Computed values

a Ga dangling bond (backed by three N) with added Br near the interface of SiO2 on the polar faces of GaN, 0.7 Å into the GaN from interface 1, the Ga face, (0001), of GaN against SiO2; HISS (remark: one site in one model; the site was built around H, so may be tight; a lower structure may be missing; the passivant also bonds to other atoms; not checked against measurements); binding energy of Br in the p-type limit (EF at the GaN VBM, free-atom reference, positive if bound) 1.46 eV
a Si dangling bond (backed by three N) with added Br near the interface of SiO2 on Si3N4, 6.8 Å into the amorphous Si3N4 from interface 1; DFT (r2SCAN) (remark: one site in one model; a nearby site is lower; a lower state of another sort isn't counted; the site was built around H, so may be tight; a lower structure may be missing; not checked against measurements); binding energy of Br relative to a free Br atom (positive if bound), charge state 0 before and after binding 2.77 eV
Si dangling bond (backed by two O and one Si) with added Br near the interface of SiO2 on Si(001) (model 2), 0.9 Å into the amorphous SiO2 from interface 1; HISS (remark: one site in one model; the defect moves or rebonds away from this site; the site was built around H, so may be tight; a lower structure may be missing; its depth differs with its charge; not checked against measurements); binding energy Eb with respect to a free Br atom (EF at the Si VBM, Eb > 0 if bound) 1.64 eV; binding energy Eb with respect to a free Br atom (EF at Si mid-gap, Eb > 0 if bound) 2.35 eV; binding energy relative to an isolated Br atom with the Fermi level at the Si conduction band minimum (positive = bound) 3.05 eV
a Ge dangling bond (backed by three O) with added Br near the interface of GeO2 on Ge(001), 3.6 Å into the amorphous GeO2 from interface 2; HISS (remark: one site in one model; the site was built around H, so may be tight; a lower structure may be missing; not checked against measurements); binding energy Eb with respect to a free Br atom (EF at the Ge VBM, Eb > 0 if bound) 2.66 eV; binding energy relative to an isolated Br atom with the Fermi level at the Ge conduction band minimum (positive = bound) 2.75 eV